* SmMnSi in P4/nmm, no. 129: r²SCAN+rVV10 density 6.43 g/cm³, energy above competing phases 24 meV/atom, states at Fermi level 1.02 per eV per atom